compound  functional  electron barrier from the lower sheet into the upper [eV]
bilayer with GeSe on top of GeH  r²SCAN+rVV10 with HSE06 band edges  -0.006
bilayer with GaGeTe on top of GaS  r²SCAN+rVV10 with HSE06 band edges  -0.196
bilayer with PtTe2 on top of MoSe2  r²SCAN+rVV10 with HSE06 band edges  -0.159
bilayer with MoTe2 on top of PtSeS  r²SCAN+rVV10 with HSE06 band edges  0.698
bilayer with PtO2 on top of WSi2N4  r²SCAN+rVV10 with HSE06 band edges  -1.828
bilayer with PtSeS on top of PdSe2  r²SCAN+rVV10 with HSE06 band edges  -0.726
ZrSeS on MoTe2  r²SCAN+rVV10 with HSE06 band edges  -1.015
bilayer with MoxW1−xTe2 (x = 0.5) on top of PtSeTe  r²SCAN+rVV10 with HSE06 band edges  0.007
MoTeSe on SnS2  r²SCAN+rVV10 with HSE06 band edges  0.728
PtSe2 on WSi2N4  r²SCAN+rVV10 with HSE06 band edges  -1.116
bilayer with Sb2Te3 on top of MoSi2N4  r²SCAN+rVV10 with HSE06 band edges  -0.801
bilayer with MoxW1−xS2 (x = 0.5) on top of MoTe2  r²SCAN+rVV10 with HSE06 band edges  -0.240